Computed values

With AM05, we obtain for Zn2SiO4-II (remark: doubtful: it includes the strain energy of another functional's geometry) an energy of formation of -1.99 eV per atom. When Zn2SiO4 (R-3) is measured, the formation enthalpy is -1636.7 kJ/mol (298 K).

Calculations on TiGe in F-43m (on the lattice of PbGe) with GGA-PBE (remark: without LO-TO splitting) yield a top optical phonon of 150 cm⁻¹.

Calculations on MgAg2SiTe4 in I-4 with GGA-PBEsol yield a mean electron mass of 0.10 electron masses.

Calculations on SnGe2Sb2S6 in R3m with r²SCAN+rVV10 (remark: doubtful: the average over energy may be far from the value at the Fermi level itself, and can even change the other way) yield a density of states within about 0.4 eV of the Fermi level of 0.140 states/eV per atom.

With r²SCAN, we obtain for Ti2CuAl in P4/mmm (+3.6% shear strain between [001] and [110]) a mean distance to the nearest neighbour of 2.684 Å, a shortest distance from Ti to its first shell of neighbours of 2.623 Å and a longest distance from Ti to its first shell of neighbours of 2.876 Å.

With DFT-LDA, we obtain for TiCo2Bi in Fm-3m (on the lattice of TiCo2Sn) a density of states within about 0.2 eV of the Fermi level of 1.223 states/eV per atom, a mean Fermi velocity of 1.675 10⁵ m/s and a largest spin moment on one atom of 0.000 μB.

Calculations on TiInO3 in R3c with DFT-LDA yield a density of states within about 0.2 eV of the Fermi level of 0.558 states/eV per atom.

Calculations on Cd3Zn2S3Se2 in Cm with r²SCAN+D4 yield a calculated band gap of 1.56 eV.

Calculations on GeTiO4 in Cmmm (on the lattice of GeSiO4) with B3LYP yield a calculated band gap of 3.51 eV.

Calculations on CdBi2 in P6/mmm (on the lattice of TlBi2) with GGA-PBE yield a calculated band gap of 0.00 eV.

Calculations on a 2D sheet of MoTe2 (-1.6% uniaxial strain in its plane, at right angles to a shortest lattice vector) with CHGNet 0.3.0+D3(BJ) (machine-learned potential) yield an energy relative to the unstrained cell of 1.764 meV/atom and a uniaxial stress, positive in tension of -1.052 N/m.

Calculations on Sb2FeAlO6 in C2/m with GGA-PBE (remark: doubtful) yield a net moment of 0.25 μB per atom.

With GGA-PBEsol, we obtain for a sheet of CrMoO6 (+0.5% biaxial strain in its plane) (remark: doubtful) an ionization potential of 8.68 eV.

With PET-OMAD-S (machine-learned potential), we obtain for In5GaBi6 in P-4m2 (remark: without LO-TO splitting) a top optical phonon of 118 cm⁻¹.

With GGA-PBE, we obtain for CaCoHg in Pmc21 a largest spin moment on one atom of 1.400 μB.

Calculations on TiNbMo2 in P2/m with TPSS yield a density of states within about 0.2 eV of the Fermi level of 1.120 states/eV per atom and a mean Fermi velocity of 3.928 10⁵ m/s.